When an individual Sb atom on the (100) surface of W is calculated with PBEsol (remark: not checked against measurements), the E_b of the adatom relative to the free atom (negative = bound) is -5.723 eV.
When an individual Al atom on the (110) surface of Ir is calculated with PBEsol (remark: the same calculation in r2SCAN+rVV10 missed its lab check on metal adatoms), the E_b of the adatom relative to the free atom (negative = bound) is -5.776 eV.
We ran RPBE on an isolated Ag adatom on Ru(0001) under 1.5% biaxial compressive strain (remark: the same calculation in r2SCAN+rVV10 missed its lab check on metal adatoms) and found that its E_b of the adatom relative to the free atom (negative = bound) is -2.129 eV.
When an individual Ni atom on the (211) surface of Mo is calculated with r2SCAN+rVV10 (remark: this method missed its lab check on metal adatoms; the slab's magnetism may be an artefact), the E_b of the adatom relative to the free atom (negative = bound) is -4.862 eV.